{"formula": "Ti3GeC2", "sg": "P63/mmc", "xc": "PBE0", "remark": "without LO-TO splitting", "highest zone-center phonon [cm⁻¹]": 706, "experiment": "highest zone-centre phonon = 664 cm⁻¹ (highest Raman-active mode, A1g, Raman spectroscopy)"}
{"formula": "MgFe2O4", "sg": "Imma", "xc": "B3LYP", "spin moment of Fe [μB]": 3.92, "experiment": "MgFe2O4 (spinel, Fd-3m): ordered moment = 3.89 μB (for Fe, Fe3+ on tetrahedral A site, 14 mol% Mg on A sites, neutron diffraction)"}